## rhombohedral Bi₂TeSe in R3̄m
PBEsol results
cell volume per atom: 29.4 Å³ per atom

## tetragonal potassium tetrafluoropalladate(II) in P4/mmm
PBEsol results
E_f: -2.17 eV per atom

## GaInPSb in R3m
PBE results
remark: without LO-TO splitting
maximum zone-center phonon frequency (no LO-TO splitting): 320 cm-1

## 211 MAX phase Zr₂AlC, ε_biax = -2% in the (0001) plane
r²SCAN+rVV10 results
N(E) within ~0.2 eV of EF: 0.323 states/eV per atom

## monoclinic Ga₂AlPAs₂ in Pm
r2SCAN results
direction-averaged hole mass mh (harmonic mean): 0.206 m_e

## orthorhombic manganese molybdate in Cmmm, ε_biax = +1% in the (010) plane
PET-OMat-S (machine-learned potential) results
remark: doubtful: it relaxed to a cell whose proportions differ from the given one's by over 8%
strain energy: 11.15 meV atom⁻¹
average in-plane normal stress (+ tensile, − compressive): -4.743 GPa

## PtLi3Sn4 in P2/m, on the lattice of PtCu3Sn4
PBEsol results
N(E) within ~0.2 eV of EF: 0.367 states/eV per atom

## orthorhombic Li₂PdO₂ in Immm, ε_biax = +2% in the (100) plane
PBE results
longest center-to-vertex distance in the O coordination polyhedron: 2.066 Å
perpendicular strain ε⊥ along the (100) normal: -0.989 %